Calculated properties

Formula, Space group, Case, Theory, Remark, Result
HfAuIn, F-43m, -, r2SCAN, -, mh* (harmonic average over directions) 0.513 mₑ
KIrTe2, #164, -, TM, -, enthalpy of formation -0.56 eV/atom
LiCu2PSe4, #121, -, PBEsol, -, cell volume per atom 20.8 A^3/atom
ordered Sr1.5Ca0.5Mg, #123, -, PET-OMAD-S (machine-learned potential), without LO-TO splitting, maximum zone-center phonon frequency (no LO-TO splitting) 167 cm^-1
Co4NbV3, #139, -, PBEsol, without LO-TO splitting, maximum zone-center phonon frequency (no LO-TO splitting) 326 cm^-1
ordered In0.25Al0.75P0.25As0.75, #25, "-3% strain along the [010] axis, no transverse cell relaxation", PBEsol, doubtful, ⟨ε∞⟩ 9.967; polarization-averaged long-wavelength refractive index 3.157
ilmenite NiTiO3, #148, +1.5% uniaxial strain parallel to [1-100], PET-OMat-S (machine-learned potential), not the ground state, strain-induced change in total energy 1.548 meV atom⁻¹; longitudinal stress in uniaxial tension (+) or compression (−) 3.271 GPa
BaPt2Cd2, #139, under 3 GPa pressure, HSE06, -, calculated energy band gap 0.00 eV
ordered Ge0.75Si0.25, #160, -, PET-OMAD-S (machine-learned potential), -, incompressibility 70 GPa
MnCoPtAu, Pmmm, -, OFR2, "not the ground state; doubtful: the run may have ended in a false, metastable or unconverged electronic or spin state", net spin moment 0.45 μ_B/atom
Hf2FeCoAl8, #139, -, PBEsol, -, enthalpy of formation -0.32 eV/atom
Mg2SSe, P-4m2, -, HSE06, -, calculated energy band gap 3.85 eV
TiAs2O6H2, #147, -, HSE06+D3(BJ), -, cell volume per atom 11.7 A^3/atom
ordered Zr0.5Ti0.5ZnSi2, #99, using the ZrTiCu2Si4 cell parameters, BLYP, -, N(E) within ~0.2 eV of EF 0.367 states/eV per atom
ordered Rb0.5K0.5NbO3, #160, -, PBEsol, -, conduction-band effective mass 0.77 mₑ
Cs2AgTlF6, #225, -, LDA, doubtful: it includes the strain energy of another functional's geometry, enthalpy of formation -2.22 eV/atom